| compound | symmetry | method | result |
|---|---|---|---|
| LaLi2NaP2 | P-3m1 | r2SCAN shifted to the HSE06 gap | refractive index in the long-wavelength limit 2.97; ε_inf 8.85; 589 nm refractive index 3.80; long-wavelength birefringence 0.004; birefringence (λ = 589 nm) 0.237; direct absorption onset at α = 1 μm⁻¹ 1.74 eV |
| Ba2PdGa2 | C2/m | r2SCAN meta-GGA | principal component of the electric field gradient at the palladium site -6.68 ×10²¹ V/m²; η of the EFG at Pd 0.31; magnitude of the Pd quadrupole coupling constant 107 MHz; highest nuclear quadrupole resonance frequency of palladium 31.4 MHz |